Computed values

MoS$_{2}$ multilayer with 3 layers ordered AbA, CaC, AbA from bottom to top, sites lettered from the bottom, anions in capitals, doped by two symmetric gates, carriers at 300 K, atoms held fixed by DFT (LDA) (remark: not checked against measurements) -> share of the carriers on layer 1 from the bottom with 0.3×10¹³ holes per cm² 0.22, share of the carriers on layer 2 from the bottom with 0.3×10¹³ holes per cm² 0.55, share of the carriers on layer 3 from the bottom with 0.3×10¹³ holes per cm² 0.22, share of the carriers on layer 1 from the bottom with 0.3×10¹³ electrons per cm² 0.22, share of the carriers on layer 2 from the bottom with 0.3×10¹³ electrons per cm² 0.56, share of the carriers on layer 3 from the bottom with 0.3×10¹³ electrons per cm² 0.22